Simulation summary

Task: estimate the the study of doping limits (r2SCAN, against HSE06's band edges) result for Cs11TlBi4O12 (R3).
Answer: EC − EF at the n-type doping limit 1.05 eV

Task: estimate the the study of doping limits (r2SCAN, against HSE06's band edges) result for PtZnO3 (R-3).
Answer: EC − EF at the n-type doping limit 1.37 eV and lowest Fermi level attainable by p-type doping, referenced to the VBM 0.56 eV

Q: What does the study of doping limits (r2SCAN, against HSE06's band edges) give for SnCd8Si3O16 (C222)?
A: The EC − EF at the n-type doping limit is -0.94 eV.

Task: estimate the the study of doping limits (r2SCAN, against HSE06's band edges) result for ZnSnN2 (zinc tin nitride) (Pmc21).
Answer: EC − EF at the n-type doping limit -1.00 eV and lowest Fermi level attainable by p-type doping, referenced to the VBM 0.88 eV

Task: estimate the the study of doping limits (r2SCAN, against HSE06's band edges) result for GaCu3Cs2S4 (Ibam).
Answer: EC − EF at the n-type doping limit 1.77 eV

Task: estimate the the study of doping limits (r2SCAN, against HSE06's band edges) result for Sc4C3 (I-43d).
Answer: EC − EF at the n-type doping limit -0.26 eV and lowest Fermi level attainable by p-type doping, referenced to the VBM -0.43 eV

Q: What does the study of doping limits (r2SCAN, against HSE06's band edges) give for pre-perovskite PTO (I4/m)?
A: The EC − EF at the n-type doping limit is 0.34 eV and the lowest Fermi level attainable by p-type doping, referenced to the VBM is 0.88 eV.

Task: estimate the the study of doping limits (r2SCAN, against HSE06's band edges) result for Cd4HgS5 (R3m).
Answer: EC − EF at the n-type doping limit -0.48 eV and lowest Fermi level attainable by p-type doping, referenced to the VBM 0.21 eV

Q: What does the study of doping limits (r2SCAN+rVV10, against HSE06's band edges) give for Bi3Al3W2S13 (P312)?
A: The EC − EF at the n-type doping limit is 1.24 eV.

Task: estimate the the study of doping limits (r2SCAN+rVV10, against HSE06's band edges) result for Ti4Sb2S11 (P3).
Answer: EC − EF at the n-type doping limit -0.70 eV

Q: What does the study of doping limits (r2SCAN+rVV10, against HSE06's band edges) give for BiCs3Te3 (P213)?
A: The EC − EF at the n-type doping limit is 0.14 eV.

Task: estimate the the study of doping limits (r2SCAN+rVV10, against HSE06's band edges) result for B4AsP3 (P-43m).
Answer: EC − EF at the n-type doping limit -0.36 eV and lowest Fermi level attainable by p-type doping, referenced to the VBM -0.98 eV

Q: What does the study of doping limits (r2SCAN, against HSE06's band edges) give for monoclinic Cu2SiS3?
A: The EC − EF at the n-type doping limit is 1.24 eV and the lowest Fermi level attainable by p-type doping, referenced to the VBM is -0.43 eV.

Task: estimate the the study of doping limits (r2SCAN, against HSE06's band edges) result for CdBeGe2P4 (I-4).
Answer: EC − EF at the n-type doping limit 0.16 eV and lowest Fermi level attainable by p-type doping, referenced to the VBM 0.25 eV

Q: What does the study of doping limits (r2SCAN, against HSE06's band edges) give for Cu4NaK3Se4 (Pmm2)?
A: The EC − EF at the n-type doping limit is 1.47 eV.

Q: What does the study of doping limits (r2SCAN, against HSE06's band edges) give for CaIn2Se4 (Fddd)?
A: The EC − EF at the n-type doping limit is 0.47 eV.

Q: What does the study of doping limits (r2SCAN, against HSE06's band edges) give for Ca3Mg2Cu2As4 (P-3m1)?
A: The EC − EF at the n-type doping limit is 0.62 eV and the lowest Fermi level attainable by p-type doping, referenced to the VBM is -1.44 eV.

Q: What does the study of doping limits (r2SCAN+rVV10, against HSE06's band edges) give for B2AsP (I-42d)?
A: The EC − EF at the n-type doping limit is -0.31 eV and the lowest Fermi level attainable by p-type doping, referenced to the VBM is -0.95 eV.

Q: What does the study of doping limits (r2SCAN, against HSE06's band edges) give for TiGa2O5 (Cmcm)?
A: The EC − EF at the n-type doping limit is 0.64 eV and the lowest Fermi level attainable by p-type doping, referenced to the VBM is 2.46 eV.

Task: estimate the the study of doping limits (r2SCAN, against HSE06's band edges) result for Y2ScN3 (P-3m1).
Answer: EC − EF at the n-type doping limit -2.31 eV and lowest Fermi level attainable by p-type doping, referenced to the VBM 0.16 eV

Q: What does the study of doping limits (r2SCAN, against HSE06's band edges) give for Mg2OSe (Pmmn)?
A: The EC − EF at the n-type doping limit is 0.38 eV and the lowest Fermi level attainable by p-type doping, referenced to the VBM is -0.16 eV.

Task: estimate the the study of doping limits (r2SCAN+rVV10, against HSE06's band edges) result for LiSiAsSe (Pca21).
Answer: EC − EF at the n-type doping limit 0.65 eV

Task: estimate the the study of doping limits (r2SCAN, against HSE06's band edges) result for TaLiO2 (P63/mmc).
Answer: EC − EF at the n-type doping limit 1.82 eV

Task: estimate the the study of doping limits (r2SCAN, against HSE06's band edges) result for Ca2SrO3 (P-3m1).
Answer: EC − EF at the n-type doping limit 0.11 eV and lowest Fermi level attainable by p-type doping, referenced to the VBM 0.09 eV